Computed values

Formula; Symmetry; Method; Remark; Result
Ca2Ru7O18; P-1; r²SCAN; -; "band gap pressure coefficient -4.0 meV/GPa; computed band gap volume deformation potential 0.49 eV; computed volume deformation potential of the minimum direct band gap 0.66 eV; log-log slope of magnetic moment versus volume 0.31; bulk modulus under hydrostatic loading 123 GPa"
MgFe2Cr3O8; Cm; r2SCAN+U; -; "band gap pressure coefficient -10.4 meV/GPa; computed band gap volume deformation potential 1.94 eV; computed volume deformation potential of the minimum direct band gap 1.69 eV; log-log slope of magnetic moment versus volume 0.17; bulk modulus under hydrostatic loading 186 GPa"
Tl2MnSnTe4; I-42m; r2SCAN+rVV10; -; "band gap pressure coefficient -167 meV/GPa; computed band gap volume deformation potential 4.45 eV; computed volume deformation potential of the minimum direct band gap 3.28 eV; log-log slope of magnetic moment versus volume 0.07; bulk modulus under hydrostatic loading 26.7 GPa"
C20H30Br2Th; Fmm2; r2SCAN+rVV10; -; "band gap pressure coefficient 2.5 meV/GPa; computed band gap volume deformation potential -0.03 eV; computed volume deformation potential of the minimum direct band gap -0.09 eV; bulk modulus under hydrostatic loading 11.2 GPa"
RbTl2Rh3F12; R-3m; r²SCAN; -; "band gap pressure coefficient 38.6 meV/GPa; computed band gap volume deformation potential -1.17 eV; computed volume deformation potential of the minimum direct band gap -1.17 eV; bulk modulus under hydrostatic loading 30.3 GPa"
LaMoN3; R3c; r²SCAN; -; "band gap pressure coefficient -12.4 meV/GPa; computed band gap volume deformation potential 1.83 eV; computed volume deformation potential of the minimum direct band gap 3.47 eV; bulk modulus under hydrostatic loading 148 GPa"
V3O6(AsO4); P-4m2; r2SCAN+rVV10; -; "band gap pressure coefficient -19.4 meV/GPa; computed band gap volume deformation potential 0.91 eV; computed volume deformation potential of the minimum direct band gap 0.91 eV; bulk modulus under hydrostatic loading 46.7 GPa"
Mn2Nb2O7; C2/m; r2SCAN+U; -; "band gap pressure coefficient -51.1 meV/GPa; computed band gap volume deformation potential 4.79 eV; computed volume deformation potential of the minimum direct band gap 3.93 eV; log-log slope of magnetic moment versus volume 0.05; bulk modulus under hydrostatic loading 93.7 GPa"
SrCuCoF6; C2; r2SCAN+U; -; "band gap pressure coefficient -16.4 meV/GPa; computed band gap volume deformation potential 1.13 eV; computed volume deformation potential of the minimum direct band gap 1.14 eV; log-log slope of magnetic moment versus volume 0.02; bulk modulus under hydrostatic loading 68.6 GPa"
C14H16Ag2F6N6O8S2; C2/m; r2SCAN+rVV10; -; "band gap pressure coefficient -30.7 meV/GPa; computed band gap volume deformation potential 0.51 eV; computed volume deformation potential of the minimum direct band gap 0.43 eV; bulk modulus under hydrostatic loading 16.8 GPa"
Sr2PtSnO6; P21/c; r²SCAN; -; "band gap pressure coefficient 25.0 meV/GPa; computed band gap volume deformation potential -4.21 eV; computed volume deformation potential of the minimum direct band gap -4.21 eV; bulk modulus under hydrostatic loading 168 GPa"
La2MgPtO6; R-3; r²SCAN; -; "band gap pressure coefficient 22.3 meV/GPa; computed band gap volume deformation potential -3.67 eV; computed volume deformation potential of the minimum direct band gap -3.67 eV; bulk modulus under hydrostatic loading 164 GPa"
C5H2N4; Pca2_1; r2SCAN+rVV10; -; "band gap pressure coefficient -120 meV/GPa; computed band gap volume deformation potential 2.09 eV; computed volume deformation potential of the minimum direct band gap 2.09 eV; bulk modulus under hydrostatic loading 17.5 GPa"
TlScTe2; R-3m; r2SCAN+rVV10; -; "band gap pressure coefficient -128 meV/GPa; computed band gap volume deformation potential 4.99 eV; computed volume deformation potential of the minimum direct band gap 3.48 eV; bulk modulus under hydrostatic loading 39.0 GPa"
PbBi2Nb2O9 (lead bismuth niobate); Cmc2_1; r²SCAN; -; "band gap pressure coefficient -101 meV/GPa; computed band gap volume deformation potential 6.56 eV; bulk modulus under hydrostatic loading 64.9 GPa"
NaNdO2; I41/amd; r²SCAN; 4f levels left out; "band gap pressure coefficient 96.7 meV/GPa; computed band gap volume deformation potential -7.81 eV; computed volume deformation potential of the minimum direct band gap -7.68 eV; bulk modulus under hydrostatic loading 80.7 GPa"
Ti2FePtSb2; I-42d; r²SCAN; -; "band gap pressure coefficient 5.8 meV/GPa; computed band gap volume deformation potential -0.90 eV; computed volume deformation potential of the minimum direct band gap -0.90 eV; bulk modulus under hydrostatic loading 154 GPa"
CaHf(PO4)2; C2/m; r²SCAN; -; "band gap pressure coefficient 1.9 meV/GPa; computed band gap volume deformation potential -0.12 eV; computed volume deformation potential of the minimum direct band gap -0.18 eV; bulk modulus under hydrostatic loading 63.1 GPa"
Ba2ScGaO5; Imma; r²SCAN; -; "band gap pressure coefficient 7.4 meV/GPa; computed band gap volume deformation potential -0.85 eV; computed volume deformation potential of the minimum direct band gap -0.85 eV; bulk modulus under hydrostatic loading 115 GPa"
Sc11Sb3O24; P1; r²SCAN; -; "band gap pressure coefficient 21.2 meV/GPa; computed band gap volume deformation potential -3.89 eV; computed volume deformation potential of the minimum direct band gap -3.89 eV; bulk modulus under hydrostatic loading 184 GPa"
Tl3OBr; P6_3/mmc; r2SCAN+rVV10; -; "band gap pressure coefficient -80.4 meV/GPa; computed band gap volume deformation potential 2.34 eV; computed volume deformation potential of the minimum direct band gap 2.34 eV; bulk modulus under hydrostatic loading 29.1 GPa"
Na2ZnP2O7 (disodium zinc pyrophosphate); P4_2/mnm; r²SCAN; -; "band gap pressure coefficient 53.2 meV/GPa; computed band gap volume deformation potential -3.08 eV; computed volume deformation potential of the minimum direct band gap -3.08 eV; bulk modulus under hydrostatic loading 57.9 GPa"
BaCuP2O7; P-1; r²SCAN; -; "band gap pressure coefficient 10.7 meV/GPa; computed band gap volume deformation potential -0.60 eV; computed volume deformation potential of the minimum direct band gap -0.51 eV; log-log slope of magnetic moment versus volume 0.09; bulk modulus under hydrostatic loading 56.6 GPa"
Ca4Te3S; P2/c; r2SCAN+rVV10; -; "band gap pressure coefficient -62.6 meV/GPa; computed band gap volume deformation potential 2.85 eV; computed volume deformation potential of the minimum direct band gap 2.85 eV; bulk modulus under hydrostatic loading 45.5 GPa"